At the DFT (PBEsol) level, the band of the Al-C stretch of CH3 bonded to Al (mixed with the antisymmetric Al-O stretch of O bonded to two Al and C; one mode per cell) at the reacting site after the step O-SiMe3* + [AlMe2(OiPr)]2 → O-Al2Me3(OiPr)2* + SiMe4 (earlier: SiMe3(NMe2) binds at O-H and loses NMe2 as HNMe2) on OH-terminated α-cristobalite SiO2(101) with 4.9 single Si-OH groups per nm² (1.6 nm² cell) (remark: not checked against measurements; the product may have lower forms; less sure, as it couples to atoms that were held) shows an IIR per cell (E ⊥ surface) of 1.5 km/mol.
According to r2SCAN+rVV10, the band of the Mo-O stretch of O bonded to Mo (one mode per cell) at the reacting site after the step O-H* + MoO2Cl2 → O-MoO2Cl* + HCl on hydroxylated monoclinic HfO2(001), with 7.6 bridging OH per nm² (1.1 nm² cell) (remark: not checked against measurements; the product may have lower forms) has an IIR per cell (E ⊥ surface) of 78 km/mol.
According to r2SCAN+rVV10, the band of the less bonded N-H stretch of hydrogen-bonded NH2 bonded to Hf and Si (one mode per cell) at the reacting site before the step N-H* + N-HfCl3* → (N)2HfCl2* + HCl (earlier: HfCl4 binds at N-H and loses Cl as HCl) on β-Si3N4(0001) with 6.0 NH2/nm² and 6.0 NH/nm² (1.5 nm² cell) (remark: not checked against measurements) has an IIR per cell (E ⊥ surface) of 0.7 km/mol.
At the r2SCAN+rVV10 level, the band of the rock of SiH3 bonded to Ge (2 modes per cell) at the reacting site after the step SiH4(g) → SiH3* + H* (at the two atoms of one dimer (bare Ge and bare Ge)) on Si(001)-2×1 with adsorbed H on all spectator sites (2.4 nm² cell) (remark: not checked against measurements; the product may have lower forms) shows an IIR per cell (E ⊥ surface) of 0.8 km/mol.